Simulation summary

| Compound | Symmetry | Case | Functional | Result |
|---|---|---|---|---|
| Ag2 Ba1 S1 Si1 Te3 | Cm, no. 8 | B dopant on a Si site (BSi), site fraction 1/4 | DFT-HSE06 | calculated widest gap near the Fermi level 1.244 eV; calculated gap between filled and empty levels 0.000 eV |
| Ru1 Si2 Sr1 | - | (010)-oriented slab, thickness ≈ 8 Å, indices referred to the ordered cell, Os substituted for the outermost Ru | DFT-HSE06 | work function 3.67 eV |